First-principles data

Ga6InSb7 [P1], Cd-on-Ga substitution (site 1 of 3), 1-in-12 replacement | HSE (remark: doubtful: the cell isn't fully relaxed) | substitution energy E_sub: 0.75 eV